Calculations on CuI (dopant: Zn, doping density: 10^16.5/cm³, growth: 350 °C at anion share 0.7) with VASP (PBEsol with hybrid band edges) yield a log₁₀ of the hole density in cm⁻³ of 19.07 and an acceptor depth of 0.150 eV.

Calculations on Cu4La3Ge4 [Immm] with PBEsol yield a formation energy from the elements of -0.6 eV per atom.

With r2SCAN, we obtain for Ru3Ni3YP4 [P-6m2] a formation energy from the elements of -0.7 eV per atom.

Calculations on rutile NiF2 [P42/mnm] with r²SCAN, with faces that a learned potential relaxed and DFT didn't yield a nanoparticle formation energy ΔEf at a size of 5 nm, using slab models relaxed only with a machine-learned interatomic potential of -2.177 eV per atom.